Simulation summary

trigonal CuZnSe$_2$ in #156
functional: r²SCAN
incompressibility: 70 GPa

monoclinic Mo$_2$O$_3$N in #4
functional: r²SCAN
incompressibility: 265 GPa

D023 MgAg$_3$
functional: r²SCAN
incompressibility: 89 GPa

ZnBe7O8 in P-42m
functional: r²SCAN
incompressibility: 213 GPa

rhombohedral MnZnAl$_3$Sb$_3$Te$_2$ in #160
functional: r²SCAN+rVV10
incompressibility: 53 GPa

cubic GdLu$_3$O$_6$ in #206
functional: r²SCAN
incompressibility: 159 GPa

tetragonal Nb$_3$V$_5$O$_{20}$ in #75
functional: r²SCAN
incompressibility: 41 GPa

rhombohedral Sn$_4$O$_3$S in #146
functional: r²SCAN+rVV10
incompressibility: 40 GPa

Ti4Ge2N7 in P-3m1
functional: r²SCAN
incompressibility: 123 GPa

triclinic (H$_3$O)Mn$_7$FeO$_{16}$ in #1
functional: r²SCAN+U
incompressibility: 143 GPa

orthorhombic ScAlTiO$_5$ in #62
functional: r²SCAN
incompressibility: 180 GPa

cubic TaFeCoBe in #216
functional: r²SCAN
incompressibility: 236 GPa